1. B2H6 adsorbate on a bare β-Si3N4(0001) slab, coverage 0.67 per nm², reacted: split into B2H5 (on N and Si) and H (on Si), 2 B-H bonds opened: rev-vdW-DF2//r²SCAN+rVV10 (remark: not checked against measurements; the surface is metastable, as it has a lower form; other products may be lower) reactive adsorption energy from the gas (negative if exothermic) -3.88 eV
2. SiHMe3 adsorbed on hydroxylated bixbyite In2O3(111), with 3.4 bridging OH per nm², coverage 0.56 per nm², reacted: split into SiC3H9 (on O) and H (on O), 1 Si-H bond opened: rev-vdW-DF2//r²SCAN+rVV10 (remark: not checked against measurements; electrons probably enter the slab's conduction band, so it's sensitive to the cell and method; other products may be lower) reactive adsorption energy from the gas (negative if exothermic) -1.56 eV
3. trisilylamine adsorbed on bare monoclinic HfO2(001), coverage 0.95 per nm², reacted: split into Si3NH8 (on Hf and O) and H (on Hf), 1 Si-H bond opened: HSE06-D3//r²SCAN+rVV10 (remark: not checked against measurements; the surface is metastable, as it has a lower form; other products may be lower) reactive adsorption energy from the gas (negative if exothermic) -3.15 eV
4. Sn(NMe2)4 adsorbed on fluorinated anatase TiO2(101), with 5.2 terminal F and 5.2 bridging F per nm², coverage 0.86 per nm², reacted: its Sn on 2 F, rearranged, and in the adsorbate 1 Sn-N bond opened and 1 N-N bond formed: r²SCAN+rVV10 (remark: not checked against measurements; electrons probably enter the slab's conduction band, so it's sensitive to the cell and method; other products may be lower) reactive adsorption energy from the gas (negative if exothermic) -1.36 eV
5. InMe3 adsorbed on GaN(0001), with H on three in four of the top Ga atoms, coverage 0.95 per nm², reacted: split into InCH3 (on Ga), CH3 (on Ga) and CH4 (with H from the surface, unbound), 2 In-C bonds opened: r²SCAN+rVV10 (remark: not checked against measurements; the slab has an unscreened polarization field; other products may be lower) reactive adsorption energy from the gas (negative if exothermic) -3.01 eV
6. hexafluoroacetylacetone (enol) adsorbed on Si(110), with one H on each top Si atom, coverage 0.80 per nm², reacted: C5H3O2F6 (with H from the surface, on Si): HSE06-D3//r²SCAN+rVV10 (remark: not checked against measurements; other products may be lower) reactive adsorption energy from the gas (negative if exothermic) -1.55 eV